A Ga atom (bonded to 4 O; 2.52 Å from the defect) at interstitial H (charge -1; as H on metal; nearest metals Ga at 1.6 Å, Zn at 2.2 Å, Ga at 2.5 Å, Zn at 2.9 Å and Zn at 3.0 Å) in amorphous Ga-Zn mixed oxide with a molar Ga-to-Zn ratio of 1:1 was studied in r2SCAN (remark: not checked against measurements; a learned potential made the glass; usually not the lowest form at this charge; without the cell's charged background, about 0.2 eV higher per unit of positive charge; with the core hole its sign may differ), where its initial-state chemical shift of the Ga 1s binding energy from its mean in the defect-free film equals -0.40 eV and its Ga 1s binding energy shift in the initial-state approximation, relative to the same atom without the defect equals 0.04 eV.
Within transition-state theory on RPBE with PBEsol's prefactor, a single copper adatom at the B-type step edge, with its triangular microfacet, on palladium (111) (remark: the same calculation in r2SCAN+rVV10 missed its lab check on barriers; the slab's magnetism may be an artefact; the prefactor is assumed, and may be tenfold off) is found to have a frequency per pathway of exchange descent at the step edge at 25 °C of 1.7e+07 s⁻¹, a frequency per pathway of exchange descent at the step edge at 100 °C of 1.8e+08 s⁻¹, a frequency per pathway of exchange descent at the step edge at 250 °C of 2.7e+09 s⁻¹ and a frequency per pathway of exchange descent at the step edge at 400 °C of 1.2e+10 s⁻¹.
the LaCl$_{3}$⁻/LaCl$_{3}$(py) DEA channel (gas phase, intact pyridine as the neutral fragment) (py: pyridine) was studied in ωB97M-V//ωB97X-D3(BJ) (remark: not checked against measurements), where its thermochemical threshold at 0 K equals 0.03 eV.
Within TASK on r2SCAN geometries, Sb_Ge-doped rutile-type GeO$_{2}$ (P42/mnm) at 6.25% Ge-site occupancy (2.2×10^21 cm^-3) (without spin-orbit coupling, periodic arrangement of neutral dopant atoms, undoped bulk r2SCAN cell dimensions) (remark: not checked against measurements) is found to have a folding-corrected band slope dE/dk at the Fermi surface relative to the undoped band's of 0.98, a spectral weight of the unfolded band at the Fermi surface of 82 %, a Sb band character at E$_{F}$ of 18 % and a band weight on replaced host atom (undoped, at FS) of 3.5 %.
Within PBEsol, the band of the O-H stretch of OH bonded to Ga (one mode per cell) at the reacting site after the step O-SiH3* + H2O → O-SiH2(OH)* + H2 (earlier: SiH3(NiPr2) binds at O-H and loses NiPr2 as HNiPr2) on amorphous InGaZnO4 with 6.9 OH per nm² (1.2 nm² cell) (remark: such values missed their lab check in r2SCAN+rVV10; one small patch, and a learned potential made the glass; the product may have lower forms) is found to have a ν̃_harm of 3704 cm-1.
Within PBEsol on HSE06 geometries, lanthanum on the zirconium site paired with tungsten on the hafnium site in HfZrO$_{4}$ (space group Pc) (polar orthorhombic phase, Hf and Zr in alternate (001) planes, charge -1, spin 1, about C1 symmetry, nucleus: Hf with 7 O at 2.02 to 2.26 Å, 3.47 Å from the atom with the most spin) is found to have a spin density integrated over the atom's Voronoi cell of 0.005 electrons.
Mg transport along the Σ11 (113)/[1-10] symmetric tilt grain boundary in face-centred cubic Ir was studied in RPBE (remark: the same calculation in r2SCAN missed its lab check), where its migration energy of the substitutional magnesium–iridium vacancy complex along [1-10] equals 1.73 eV and its migration energy of the substitutional magnesium–iridium vacancy complex along [33-2] equals 2.61 eV.
Al(CH3CH(CH2)CH3)3 adsorbed on Al-terminated NiAl(100) was studied in rev-vdW-DF2 (remark: some starts fell apart, so it may be short-lived), where its shortest Al_ads–Al_surf distance equals 2.62 Å, its smallest bond length between C of the adsorbate and Al of the surface equals 2.18 Å, its d$_{max}$(Al-C) within the adsorbate equals 2.28 Å, its length of the longest C-C bond within the adsorbed species equals 1.55 Å and its C-H bond length of the adsorbed species equals 1.14 Å.